Computed values

- amorphous InGaZnO<sub>4</sub> generated with a cooling rate of 270 K/ps, O atom (bonded to 1 In and 2 Ga at 1.85 to 2.24 Å), no defects, quench #8: DFT (r2SCAN) (remark: such values missed their lab check; a learned potential made the glass) C_Q (e²qQ/h) of ¹⁷O 5.32 MHz, η<sub>Q</sub> 0.54